* Nb3AsP2 [#5], (001)-plane biaxial strain: +1.6%, cell clamped out of plane: DFT-r2SCAN ⟨d_NN⟩ 2.563 angstrom, shortest P–X distance (X in the first shell) 2.546 angstrom, longest P bond length in the first coordination shell 2.623 angstrom
* Lu4Y2O9 [R3], on the lattice of La4Y2O9: DFT-PBEsol ⟨d_NN⟩ 2.222 angstrom, avg. 1NN shell distance (Lu site) 2.414 angstrom
* TiPtNi2Si4 [Pm], on the lattice of ZrPtNi2Si4: DFT-PBEsol ⟨d_NN⟩ 2.364 angstrom, mean bond length between the Ti site and its 13 nearest neighbours 2.907 angstrom
* TaWMoSi6 [Cm], +1.5% shear strain between [100] and [010]: DFT-PBEsol ⟨d_NN⟩ 2.608 angstrom, shortest W–X distance (X in the first shell) 2.605 angstrom, longest W bond length in the first coordination shell 2.655 angstrom
* InAuAl2P4 [#25], in the InGaAl2P4 lattice: DFT-PBEsol ⟨d_NN⟩ 2.383 angstrom, mean bond length between the Au site and its 4 nearest neighbours 2.392 angstrom
* V2W5N7 [Amm2], +1.5% shear strain between [010] and [001]: DFT-PBE ⟨d_NN⟩ 2.149 angstrom, shortest V–X distance (X in the first shell) 2.137 angstrom, longest V bond length in the first coordination shell 2.159 angstrom
* moissanite-6H (SiC), (0001)-plane biaxial strain: +2%, cell clamped out of plane: DFT-PBEsol ⟨d_NN⟩ 1.900 angstrom, shortest Si–X distance (X in the first shell) 1.898 angstrom, longest Si bond length in the first coordination shell 1.918 angstrom
* YLuSc2O6 [#187], in the LaYSc2O6 lattice: DFT-PBE ⟨d_NN⟩ 2.154 angstrom, mean bond length between the Lu site and its 6 nearest neighbours 2.333 angstrom
* BaPbRu2O6 [#121], in the SrPbRu2O6 lattice: DFT-PBE ⟨d_NN⟩ 2.125 angstrom, mean bond length between the Ba site and its 8 nearest neighbours 2.741 angstrom
* YSc2InN4 [#139], ε = +2.25% along [100], all other strain components zero: DFT-PBEsol ⟨d_NN⟩ 2.302 angstrom, shortest Sc–X distance (X in the first shell) 2.301 angstrom, longest Sc bond length in the first coordination shell 2.373 angstrom
* VFeP2S6 [C2], +2% biaxial strain in the (001) plane, other dimensions held: rVV10 ⟨d_NN⟩ 2.156 angstrom, shortest S–X distance (X in the first shell) 2.059 angstrom, longest S bond length in the first coordination shell 2.096 angstrom
* Zr6MnTe2 [#189], (10-10)-plane biaxial strain: +3%, cell clamped out of plane: DFT-PBE ⟨d_NN⟩ 2.873 angstrom, shortest Zr–X distance (X in the first shell) 2.659 angstrom, longest Zr bond length in the first coordination shell 3.747 angstrom
* WSiC2 [#8], ε = +1% along [100], all other strain components zero: DFT-r2SCAN ⟨d_NN⟩ 1.925 angstrom, shortest C–X distance (X in the first shell) 1.836 angstrom, longest C bond length in the first coordination shell 2.182 angstrom
* NaAgLu2O4 [I-4m2]: DFT-PBEsol (remark: doubtful) ⟨d_NN⟩ 2.217 angstrom
* LiLaBi2 [#129], ε = +1.5% along [110], all other strain components zero: DFT-r2SCAN ⟨d_NN⟩ 3.090 angstrom, shortest Li–X distance (X in the first shell) 2.895 angstrom, longest Li bond length in the first coordination shell 3.708 angstrom
* ZnSnO3 [#155], (0001)-plane biaxial strain: -3.6%, cell clamped out of plane: DFT-PBE ⟨d_NN⟩ 2.007 angstrom, shortest Zn–X distance (X in the first shell) 1.992 angstrom, longest Zn bond length in the first coordination shell 1.992 angstrom
* 4H-Ge [P63/mmc], +2.25% shear strain between [1-100] and [0001]: DFT-PBEsol ⟨d_NN⟩ 2.456 angstrom, shortest Ge–X distance (X in the first shell) 2.454 angstrom, longest Ge bond length in the first coordination shell 2.479 angstrom
* VW2Ge3Si3 [#8], (001)-plane biaxial strain: -4.5%, cell clamped out of plane: DFT-PBEsol ⟨d_NN⟩ 2.491 angstrom, shortest Ge–X distance (X in the first shell) 2.505 angstrom, longest Ge bond length in the first coordination shell 2.684 angstrom
* Mo6IrAu [#200], (110)-plane biaxial strain: +3%, cell clamped out of plane: DFT-PBE ⟨d_NN⟩ 2.562 angstrom, longest Au bond length in the first coordination shell 2.901 angstrom
* ordered Sn1.5Ge1.5N4 [#6], (001)-plane biaxial strain: -2.25%, cell clamped out of plane: DFT-PBEsol ⟨d_NN⟩ 1.897 angstrom, shortest Sn–X distance (X in the first shell) 1.977 angstrom, longest Sn bond length in the first coordination shell 2.105 angstrom
* AlB2N2P [#44], (001)-plane biaxial strain: -3.6%, cell clamped out of plane: DFT-PBEsol ⟨d_NN⟩ 1.574 angstrom, shortest Al–X distance (X in the first shell) 1.845 angstrom, longest Al bond length in the first coordination shell 1.845 angstrom
* Ti2CoCu [#123], (100)-plane biaxial strain: +2%, cell clamped out of plane: DFT-PBE ⟨d_NN⟩ 2.637 angstrom, shortest Ti–X distance (X in the first shell) 2.613 angstrom, longest Ti bond length in the first coordination shell 3.369 angstrom
* MgCdZn2O4 [Pm], +1.5% shear strain between [100] and [010]: DFT-r2SCAN ⟨d_NN⟩ 1.993 angstrom, shortest Mg–X distance (X in the first shell) 1.976 angstrom, longest Mg bond length in the first coordination shell 2.007 angstrom
* ordered TiSi0.5Ge0.5 [#47], (100)-plane biaxial strain: +2.4%, cell clamped out of plane: DFT-PBE ⟨d_NN⟩ 2.670 angstrom, shortest Si–X distance (X in the first shell) 2.670 angstrom, longest Si bond length in the first coordination shell 2.992 angstrom
* GeSb2Se4, two-dimensional crystal: DFT-PBEsol ⟨d_NN⟩ 2.755 angstrom, geometric thickness (center to center of the outermost atoms) 10.29 angstrom, cell length a 3.942 angstrom, avg. 1NN shell distance (Se site) 2.857 angstrom
* Hf3ZrO8 [P-42m], -3% uniaxial strain along [001], other dimensions held: DFT-r2SCAN (remark: doubtful: two programs disagree under PBEsol) ⟨d_NN⟩ 2.067 angstrom, shortest Zr–X distance (X in the first shell) 2.089 angstrom, longest Zr bond length in the first coordination shell 2.089 angstrom
* VReS3Te [#156], in the WReS3Te lattice: PBE+D3(BJ) ⟨d_NN⟩ 2.421 angstrom, mean bond length between the V site and its 6 nearest neighbours 2.507 angstrom
* BiAlO3 [#161], in the BiFeO3 lattice: DFT-PBEsol ⟨d_NN⟩ 1.986 angstrom, mean bond length between the Al site and its 6 nearest neighbours 1.986 angstrom
* Hf2PtZn [#99], in the Ti2PtZn lattice: DFT-PBE ⟨d_NN⟩ 2.679 angstrom, mean bond length between the Hf site and its 14 nearest neighbours 2.959 angstrom
* ordered ZnSe0.5Te0.5, two-dimensional crystal, in the Sn2SeTe lattice: DFT-PBEsol (remark: doubtful: a control may not isolate what it is meant to, or may not be quite as described) ⟨d_NN⟩ 2.526 angstrom, geometric thickness (center to center of the outermost atoms) 3.254 angstrom, mean bond length between the Zn site and its 5 nearest neighbours 2.639 angstrom
* Ta3Nb4N7 [I4/mmm], -3% biaxial strain in the (001) plane, other dimensions held: DFT-PBE ⟨d_NN⟩ 2.145 angstrom, shortest Nb–X distance (X in the first shell) 2.150 angstrom, longest Nb bond length in the first coordination shell 2.349 angstrom
* HfReS2Se2 [P-6m2], on the lattice of MoReS2Se2: PBE+D3(BJ) ⟨d_NN⟩ 2.502 angstrom, mean bond length between the Hf site and its 6 nearest neighbours 2.613 angstrom